Simulation summary

| formula | system | functional | remark | change in work function after coating (Δφ) [eV] |
|---|---|---|---|---|
| bare θ-TaN(0001), ending in Ta | ordered monolayer of the phosphonic acid C10H6F17O3P (R-PO(OH)2 → RPO3H* + ½ H2, R = 1H,1H,2H,2H-perfluorodecyl), 2.69 molecules per nm², 1 per cell | optB88-vdW on rev-vdW-DF2 geometries | this kind of calculation missed its lab check; such changes were mostly too negative; noisy by about 0.05 eV; a packing that reacted further is lower, so the layer may not last | -1.86 |